Computed values

At the rev-vdW-DF2 level, the saddle point for C migration into the Si-terminated (110) surface of Mo3Si (C coverage 1.5 atoms/nm², between the most stable subsurface sites at depths of up to 2.15 Å and 2.15–4.3 Å) shows a Δr_max (host atoms) of 0.43 Å and a host-lattice distortion energy E_dist of 1.71 eV.

At the rev-vdW-DF2 level, Mo(110) with N at the transition state for inward diffusion (N coverage 1.8 atoms/nm², between the most stable subsurface sites at depths of up to 2.15 Å and 2.15–4.3 Å) shows a Δr_max (host atoms) of 0.24 Å and a host-lattice distortion energy E_dist of 1.24 eV.